Calculated properties

Crystal & Symmetry & Theory & Remark & Enthalpy of mixing ΔH_mix from the Cmcm end members CaLaAgTe3 and CaYAgTe3 [meV/atom] \\
\hline
Ca2LaYAg2Te6 & C2/m & HSE & doubtful: it includes the strain energy of another functional's geometry & -3.886 \\